Formula & Functional & Hf-C bond length in the transition state (breaking bond) [Å] & Magnitude of the imaginary vibrational wavenumber at the saddle point, slab kept rigid [cm⁻¹] & net adsorbate charge at the transition state from Bader analysis [e] & Zero-point energy contribution to the forward activation barrier [eV] \\
\hline
reaction HfH(NH2)CpCl* → HfH(NH2)Cl* + (Cp)* on Hf/N-terminated HfN(100) & rev-vdW-DF2 & 2.81 & 36 & -0.83 & -0.06 \\